{"formula": "orthorhombic Ta-W-Mo compound Ta3W2Mo3", "sg": "Immm", "case": "uniaxial [010] strain of +2.4%", "xc": "GGA-PBEsol", "calculated energy gap [eV]": 0.00}
{"formula": "zircon-type YbAsO4", "case": "uniaxial [001] strain of +3%", "xc": "HSE06+BSE", "binding energy of the lowest Q = 0 exciton [eV]": 0.748, "BSE refractive index at 589 nm": 1.914}
{"formula": "hexagonal Ni3Sb (nickel antimonide)", "sg": "P63/mmc", "case": "at a pressure of 10 GPa", "xc": "r2SCAN meta-GGA", "calculated energy gap [eV]": 0.00}
{"formula": "chalcopyrite MgSiAs2", "sg": "I-42d", "case": "shear strain of +2.25% between the [100] and [001] directions", "xc": "MACE-MPA-0 (machine-learned potential)", "E_strained − E_unstrained [meV per atom]": 1.432, "shear stress [GPa]": 0.848}
{"formula": "Sr4Zr3O10", "sg": "I4/mmm", "case": "+2% uniaxial strain along [100]", "xc": "r2SCAN meta-GGA", "me* [m0]": 0.55}
{"formula": "trigonal SnGeSSe3", "sg": "P3m1", "case": "+2.4% (0001) biaxial strain", "xc": "HSE06+D3", "cell volume per atom [Å^3/atom]": 24.7}
{"formula": "cubic CaSiO3 perovskite", "sg": "Pm-3m", "case": "at 9 GPa", "xc": "GLLB-SC", "remark": "doubtful", "directionally averaged hole effective mass (harmonic mean) [m0]": 1.036}
{"formula": "orthorhombic Pb4GaVO8 (lead gallium vanadium oxide)", "sg": "Cmmm", "case": "at a pressure of 2 GPa", "xc": "HSE06 hybrid DFT", "calculated energy gap [eV]": 1.97}
{"formula": "orthorhombic Sc-Pt-Ga compound ScPt2Ga", "sg": "Cmcm", "xc": "MACE-MPA-0 (machine-learned potential)", "cell volume per atom [Å^3/atom]": 16.9}
{"formula": "monoclinic NbVO5 (niobium vanadium oxide)", "sg": "Cc", "case": "uniaxial [010] strain of +1%", "xc": "GGA-PBEsol", "cell volume per atom [Å^3/atom]": 11.2}
{"formula": "tetragonal Ag2PbSiO4", "sg": "I-4", "case": "at a pressure of 4 GPa", "xc": "PBE0", "calculated energy gap [eV]": 3.31}
{"formula": "Cs2RbScF6", "sg": "Fm-3m", "xc": "r2SCAN meta-GGA", "formation energy from the elements [eV per atom]": -3.57}